DFT results

At the PBEsol level, a neutral vacant Ge site (Va_Ge) (next to 4 S, 1 Se and 1 Te) in Ge₅S₂Se₂Te (Cm) (simulation box of 30 atoms) shows a mean radial displacement of the defect's first coordination shell (positive outward) of 0.075 Å and a largest atomic shift in the host crystal of 0.357 Å.

At the r2SCAN level, a neutral Cu antisite on the Pt site (Cu_Pt) in Cu₃Au₂Pt (C2/m) (simulation box of 36 atoms) shows a mean radial displacement of the defect's first coordination shell (positive outward) of -0.036 Å and a largest atomic shift in the host crystal of 0.051 Å.

According to r2SCAN, a neutral vacant Bi site (Va_Bi) (site 1 of 2) in InBi₃Te₆ (Cmc2₁) (simulation box of 40 atoms) has a mean radial displacement of the defect's first coordination shell (positive outward) of -0.190 Å and a largest atomic shift in the host crystal of 0.724 Å.

At the r2SCAN+rVV10 level, a neutral Te vacancy (site 3 of 4) in NbMo2Se2Te4 (P3m1) (36-atom cell) shows a mean radial displacement of the defect's first coordination shell (positive outward) of -0.125 Å and a largest atomic shift in the host crystal of 0.139 Å.

At the r2SCAN+D3(BJ) level, a neutral vacant At site (Va_At) in LaSAt (R3̄m) (simulation box of 24 atoms) shows a mean radial displacement of the defect's first coordination shell (positive outward) of 0.027 Å and a largest atomic shift in the host crystal of 0.044 Å.

At the PBEsol level, a neutral vacant As site (Va_As) in UAs (Pm3̄m) (simulation box of 32 atoms) shows a mean radial displacement of the defect's first coordination shell (positive outward) of 0.110 Å and a largest atomic shift in the host crystal of 0.125 Å.

According to r2SCAN, a neutral vacant Al site (Va_Al) (site 3 of 3) in Al₆Ag (R3̄m) (simulation box of 28 atoms) has a mean radial displacement of the defect's first coordination shell (positive outward) of -0.022 Å and a largest atomic shift in the host crystal of 0.089 Å.

At the r2SCAN level, a neutral In-on-Pd antisite (site 1 of 2) in CaPd6In6 (C2/m) (26-atom cell) shows a mean radial displacement of the defect's first coordination shell (positive outward) of 0.056 Å and a largest atomic shift in the host crystal of 0.202 Å.

At the r2SCAN level, a neutral vacant Na site (Va_Na) in PdNaKS₂ (Cmc2₁) (simulation box of 50 atoms) shows a mean radial displacement of the defect's first coordination shell (positive outward) of 0.110 Å and a largest atomic shift in the host crystal of 0.241 Å.

At the r2SCAN level, a neutral vacant Al site (Va_Al) (site 3 of 3) in Al₅GaAs₆ (P2) (simulation box of 24 atoms) shows a mean radial displacement of the defect's first coordination shell (positive outward) of -0.027 Å and a largest atomic shift in the host crystal of 0.085 Å.

According to r2SCAN, a neutral vacant Mg site (Va_Mg) in MoZr₂Mg (P4/mmm) (simulation box of 32 atoms) has a mean radial displacement of the defect's first coordination shell (positive outward) of 0.006 Å and a largest atomic shift in the host crystal of 0.090 Å.

According to r2SCAN, a neutral Ta antisite on the Nb site (Ta_Nb) in NbTaC₂ (R3̄m) (simulation box of 32 atoms) has a mean radial displacement of the defect's first coordination shell (positive outward) of -0.014 Å and a largest atomic shift in the host crystal of 0.014 Å.

At the r2SCAN level, a neutral vacant Fe site (Va_Fe) in Fe₃CrNb₂ (R3̄m) (simulation box of 24 atoms) (remark: doubtful) shows a mean radial displacement of the defect's first coordination shell (positive outward) of -0.039 Å and a largest atomic shift in the host crystal of 0.145 Å.

At the r2SCAN level, a neutral vacant As site (Va_As) in Sc₂PAs (R3̄m) (simulation box of 28 atoms) shows a mean radial displacement of the defect's first coordination shell (positive outward) of 0.069 Å and a largest atomic shift in the host crystal of 0.070 Å.

According to r2SCAN, a neutral vacant In site (Va_In) (8-fold site) in GaIn₂Mg₇ (P3m1) (simulation box of 40 atoms) has a mean radial displacement of the defect's first coordination shell (positive outward) of -0.002 Å and a largest atomic shift in the host crystal of 0.206 Å.

At the r2SCAN level, a neutral vacant W site (Va_W) (site 1 of 2) in W₄NbTiN₆ (Pmm2) (simulation box of 48 atoms) shows a mean radial displacement of the defect's first coordination shell (positive outward) of 0.066 Å and a largest atomic shift in the host crystal of 0.125 Å.

At the r2SCAN level, a neutral Cu antisite on the Ni site (Cu_Ni) in Al₃CuNi (R3m) (simulation box of 35 atoms) shows a mean radial displacement of the defect's first coordination shell (positive outward) of 0.016 Å and a largest atomic shift in the host crystal of 0.048 Å.

At the r2SCAN level, a neutral Sc antisite on the Al site (Sc_Al) in InAlScYN₄ (P2/m) (simulation box of 32 atoms) shows a mean radial displacement of the defect's first coordination shell (positive outward) of 0.073 Å and a largest atomic shift in the host crystal of 0.098 Å.

At the r2SCAN level, a neutral vacant In site (Va_In) (site 3 of 5) in In₁₂MgCa₃ (P4/mmm) (simulation box of 32 atoms) shows a mean radial displacement of the defect's first coordination shell (positive outward) of -0.059 Å and a largest atomic shift in the host crystal of 0.334 Å.

According to r2SCAN, a neutral vacant Si site (Va_Si) (site 1 of 7) in Sn₂Ge₃Si₇ (Pm) (simulation box of 24 atoms) has a mean radial displacement of the defect's first coordination shell (positive outward) of -0.361 Å and a largest atomic shift in the host crystal of 0.949 Å.

At the r2SCAN level, a neutral Ni vacancy (site 1 of 5) in FeNi14Si (P4/mmm) (32-atom cell) shows a mean radial displacement of the defect's first coordination shell (positive outward) of -0.022 Å and a largest atomic shift in the host crystal of 0.026 Å.

At the r2SCAN level, a neutral Mo antisite on the Ge site (Mo_Ge) (next to 4 Ge, 3 Mo and 1 Ta) in Mo₃TaGe₇Si (Pm) (simulation box of 24 atoms) shows a mean radial displacement of the defect's first coordination shell (positive outward) of 0.021 Å and a largest atomic shift in the host crystal of 0.176 Å.

According to r2SCAN, a neutral vacant C site (Va_C) (next to 1 Hf and 5 Ti) in Ti₄HfC₅ (I4/m) (simulation box of 40 atoms) has a mean radial displacement of the defect's first coordination shell (positive outward) of 0.102 Å and a largest atomic shift in the host crystal of 0.125 Å.

According to r2SCAN, a neutral Cr antisite on the Rh site (Cr_Rh) (next to 4 Cr and 8 Rh) in Rh₃Cr₂ (I4/mmm) (simulation box of 25 atoms) has a mean radial displacement of the defect's first coordination shell (positive outward) of -0.021 Å and a largest atomic shift in the host crystal of 0.060 Å.

According to PBEsol, a neutral vacant Co site (Va_Co) in CoSmSb₂ (P4/nmm) (simulation box of 32 atoms) has a mean radial displacement of the defect's first coordination shell (positive outward) of -0.147 Å and a largest atomic shift in the host crystal of 0.175 Å.

According to r2SCAN, a neutral Mg-on-Pb antisite (next to 5 Se and 1 Te) in Mg2Pb2Se3Te (P1) (32-atom cell) has a mean radial displacement of the defect's first coordination shell (positive outward) of -0.194 Å and a largest atomic shift in the host crystal of 0.261 Å.

According to HSE06, a neutral Ga-on-N antisite in InGaAl2N4 (I-42m) (40-atom cell) has a mean radial displacement of the defect's first coordination shell (positive outward) of 0.254 Å and a largest atomic shift in the host crystal of 0.584 Å.

According to r2SCAN, a neutral vacant Fe site (Va_Fe) in Fe₂CaSi₂ (I4/mmm) (simulation box of 25 atoms) has a mean radial displacement of the defect's first coordination shell (positive outward) of -0.087 Å and a largest atomic shift in the host crystal of 0.131 Å.

At the r2SCAN level, a neutral vacant Nb site (Va_Nb) in NbZr₂ (P4/nmm) (simulation box of 24 atoms) shows a mean radial displacement of the defect's first coordination shell (positive outward) of -0.027 Å and a largest atomic shift in the host crystal of 0.103 Å.

According to r2SCAN, a neutral In vacancy in Y6In2CO (Fm-3m) (30-atom cell) has a mean radial displacement of the defect's first coordination shell (positive outward) of 0.024 Å and a largest atomic shift in the host crystal of 0.037 Å.

According to r2SCAN+rVV10, a neutral Se-on-Pb antisite in HPbSeBr (C2/m) (24-atom cell) has a mean radial displacement of the defect's first coordination shell (positive outward) of -0.143 Å and a largest atomic shift in the host crystal of 0.541 Å.

At the HSE06 level, a neutral vacant Se site (Va_Se) (site 4 of 6) in ZnCd₅Se₆ (P1) (simulation box of 24 atoms) shows a mean radial displacement of the defect's first coordination shell (positive outward) of -0.185 Å and a largest atomic shift in the host crystal of 0.773 Å.